Pb2IrO6 in P42/mnm / DFT-r2SCAN / D_calc: 9.88 g/cc / crystal binding energy relative to isolated atoms: 4.25 eV/atom / D(E_F): 0.103 per eV per atom
PtRhO2 in P63/mmc / DFT-r2SCAN / D_calc: 11.51 g/cc / formation energy with respect to competing phases: 6 meV/atom / crystal binding energy relative to isolated atoms: 4.89 eV/atom / D(E_F): 0.09 per eV per atom
Cs2WO(O2)F4 in P1 / r²SCAN+rVV10 / D_calc: 5.34 g/cc / formation energy with respect to competing phases: 73 meV/atom / crystal binding energy relative to isolated atoms: 4.79 eV/atom
InGaAl2O6 in C2/c / DFT-r2SCAN / D_calc: 4.79 g/cc / formation energy with respect to competing phases: 105 meV/atom / crystal binding energy relative to isolated atoms: 5.47 eV/atom
BaMg2Ir2 in P4/nmm / r²SCAN+rVV10 / D_calc: 9.18 g/cc / crystal binding energy relative to isolated atoms: 4.45 eV/atom / D(E_F): 0.452 per eV per atom
wolframite-type ZnMoO4 / r²SCAN+rVV10 / D_calc: 5.79 g/cc / formation energy with respect to competing phases: -60 meV/atom / crystal binding energy relative to isolated atoms: 5.21 eV/atom; vs measured: ZnMoO4 (P-1): density = 4.34 g/cm³
Ba3GeTe5 in I4/mcm / r²SCAN+rVV10 / D_calc: 5.62 g/cc / formation energy with respect to competing phases: 74 meV/atom / crystal binding energy relative to isolated atoms: 3.97 eV/atom
LiSrGaN2 in C2/m / DFT-r2SCAN / D_calc: 4.91 g/cc / formation energy with respect to competing phases: -14 meV/atom / crystal binding energy relative to isolated atoms: 3.90 eV/atom; vs measured: LiSrGaN2 (monoclinic): density = 4.914 g/cm³ (173 K, calculated from X-ray cell)
Ti7Ta2Sn2C6As2 in P2/m / DFT-PBEsol / D_calc: 7.56 g/cc / formation energy with respect to competing phases: 32 meV/atom / D(E_F): 0.42 per eV per atom
Cs2ThSb2 in Ibam / r²SCAN+rVV10 / D_calc: 4.68 g/cc / crystal binding energy relative to isolated atoms: 3.35 eV/atom
C15 LaIr2 / r²SCAN+rVV10 / D_calc: 15.39 g/cc / crystal binding energy relative to isolated atoms: 7.24 eV/atom / D(E_F): 0.307 per eV per atom
La3Sn2 in P4/mbm / DFT-r2SCAN / D_calc: 6.44 g/cc / formation energy with respect to competing phases: 42 meV/atom / crystal binding energy relative to isolated atoms: 4.50 eV/atom / D(E_F): 0.51 per eV per atom
CrNb2O3 in P4/mmm / DFT-r2SCAN / D_calc: 6.74 g/cc / formation energy with respect to competing phases: 107 meV/atom / crystal binding energy relative to isolated atoms: 6.19 eV/atom / D(E_F): 0.27 per eV per atom
portlandite (Ca(OH)2) / DFT-r2SCAN / D_calc: 2.29 g/cc / formation energy with respect to competing phases: -43 meV/atom / crystal binding energy relative to isolated atoms: 4.50 eV/atom; vs measured: density = 2240 kg/m³ (hexagonal, 298 K), cohesive energy = 2097.9 kJ/mol (298 K, enthalpy of atomisation at 298.15 K)
TiIrGe in F-43m / DFT-r2SCAN / D_calc: 9.99 g/cc / formation energy with respect to competing phases: 41 meV/atom / crystal binding energy relative to isolated atoms: 5.96 eV/atom / D(E_F): 0.96 per eV per atom
Sn2SbTe in R3m / r²SCAN+rVV10 / D_calc: 6.14 g/cc / crystal binding energy relative to isolated atoms: 3.18 eV/atom / D(E_F): 0.05 per eV per atom
Ac2SbTe in P4/mmm / r²SCAN+rVV10 / D_calc: 7.71 g/cc / formation energy with respect to competing phases: 8 meV/atom / crystal binding energy relative to isolated atoms: 4.92 eV/atom / D(E_F): 0.37 per eV per atom
V8O15 in P-1 / DFT-r2SCAN / D_calc: 4.71 g/cc / formation energy with respect to competing phases: 1 meV/atom / crystal binding energy relative to isolated atoms: 6.13 eV/atom / D(E_F): 0.27 per eV per atom
CsSc13Ti6Se10S22 in P2/m / DFT-PBEsol / D_calc: 3.22 g/cc / formation energy with respect to competing phases: 43 meV/atom
HfTa2Nb2W12Os2 in C2/m / DFT-r2SCAN / D_calc: 17.75 g/cc / formation energy with respect to competing phases: 16 meV/atom / crystal binding energy relative to isolated atoms: 7.91 eV/atom / D(E_F): 0.31 per eV per atom
SrRhO3 in Pnma / DFT-r2SCAN / D_calc: 6.53 g/cc / formation energy with respect to competing phases: 20 meV/atom / crystal binding energy relative to isolated atoms: 4.97 eV/atom / D(E_F): 0.41 per eV per atom
Ti28Au12Si2C21 in P-1 / DFT-r2SCAN / D_calc: 8.32 g/cc / formation energy with respect to competing phases: 19 meV/atom / crystal binding energy relative to isolated atoms: 6.23 eV/atom / D(E_F): 0.38 per eV per atom
Na6Ca(SO4)4 in P21/c / r²SCAN+rVV10 / D_calc: 2.75 g/cc / formation energy with respect to competing phases: 9 meV/atom / crystal binding energy relative to isolated atoms: 4.56 eV/atom
YIrZn in Pnma / DFT-r2SCAN / D_calc: 10.19 g/cc / formation energy with respect to competing phases: -10 meV/atom / crystal binding energy relative to isolated atoms: 4.99 eV/atom / D(E_F): 0.47 per eV per atom
ZrRhIr2Au2 in C2/m / DFT-r2SCAN / D_calc: 16.72 g/cc / crystal binding energy relative to isolated atoms: 5.82 eV/atom / D(E_F): 0.604 per eV per atom
Ni2RuWRe2O11F in P-1 / DFT-r2SCAN / D_calc: 8.48 g/cc / crystal binding energy relative to isolated atoms: 5.63 eV/atom
Y2RuIr3 in R-3m / DFT-r2SCAN / D_calc: 13.28 g/cc / formation energy with respect to competing phases: -3 meV/atom / crystal binding energy relative to isolated atoms: 6.73 eV/atom / D(E_F): 0.61 per eV per atom
La23ThOTe46 in P1 / DFT-r2SCAN / D_calc: 6.67 g/cc / crystal binding energy relative to isolated atoms: 4.52 eV/atom / D(E_F): 0.106 per eV per atom
Mg3V2O8 in Cmce / r²SCAN+rVV10 / D_calc: 3.55 g/cc / formation energy with respect to competing phases: -30 meV/atom / crystal binding energy relative to isolated atoms: 5.81 eV/atom; vs measured: density = 3.473 g/cm³ (orthorhombic, calculated crystallographic density)
Li2H3IO6 in P63 / r²SCAN+rVV10 / D_calc: 3.69 g/cc / formation energy with respect to competing phases: 9 meV/atom / crystal binding energy relative to isolated atoms: 3.56 eV/atom
Mg5TeSe3S in P1 / DFT-r2SCAN / D_calc: 3.21 g/cc / formation energy with respect to competing phases: 23 meV/atom / crystal binding energy relative to isolated atoms: 3.54 eV/atom
Be2Ga2V6O20·H2O in P1 / DFT-r2SCAN / D_calc: 2.35 g/cc / formation energy with respect to competing phases: 37 meV/atom / crystal binding energy relative to isolated atoms: 5.52 eV/atom